DFT results

At the LDA (VWN) level, rhombohedral CsIBr6 (R-3m, No. 166) shows a computed band gap of 1.11 eV.

According to SOGGA, B2AsSb (R3m) has a volume of 15.6 Å³/atom.

At the HISS level, tetragonal CaZnW2O8 (I-4, No. 82) shows a volume of 11.8 Å³/atom.

According to r²SCAN, tetragonal Mg2Zr2Cd (I4/mmm, No. 139) has a formation energy of -0.04 eV/atom.

At the DFT-LDA level, TaNb3V4Al4 (Pmm2) (remark: doubtful: it includes the strain energy of another functional's geometry) shows an energy of mixing from TaVAl and NbVAl in the Imma structure of 1.500 meV/atom.

According to PET-OMat-S (machine-learned potential), MgCd3S4 (P-43m) has a volume of 25.4 Å³/atom.

According to DFT-LDA, tetragonal La2Y2Pt2O (I4/mmm, No. 139) (remark: doubtful: the average over energy may be far from the value at the Fermi level itself, and can even change the other way) has a density of states within about 0.2 eV of the Fermi level of 0.736 states/eV per atom.

At the r²SCAN+SOC level, monoclinic VWGe4 (C2/m, No. 12) shows a volume of 14.8 Å³/atom.

At the r²SCAN-L level, tetragonal BeAuVO4 (I-4, No. 82) (remark: doubtful) shows a hole mass (harmonic mean over directions) of 2.326 m_e.

According to PBEsol+SOC, trigonal Ta2Ru (P-3m1, No. 164) has a density of states within about 0.2 eV of the Fermi level of 0.430 states/eV per atom.

At the mBEEF level, tetragonal BaHfN2 (P4/nmm, No. 129) shows a formation energy of -1.57 eV/atom.

According to r²SCAN, tetragonal MoAgGa2 (P4/mmm, No. 123) has a phonon-limited resistivity at 300 K of 24.2 μΩ cm.

According to r²SCAN, trigonal Pb2Sn2CdTe5 (P3m1, No. 156) has a volume of 34.7 Å³/atom.

According to r²SCAN, Mg2ScZn (P4mm) has a formation energy of -0.15 eV/atom.

According to GGA-PBEsol, tetragonal HgAg2I4 (I-42m, No. 121) (remark: without LO-TO splitting) has a highest zone-center phonon frequency of 130 cm-1.

According to mBEEF, tetragonal IrPt3 (P4/mmm, No. 123) (remark: doubtful) has a density of states within about 0.2 eV of the Fermi level of 1.388 states/eV per atom.